Calculated properties

Ba2AgAs in R-3m; r2SCAN (remark: without LO-TO splitting); top zone-centre optical mode 129 cm-1
V2PtC in R3m; PBEsol (remark: without LO-TO splitting); top zone-centre optical mode 746 cm-1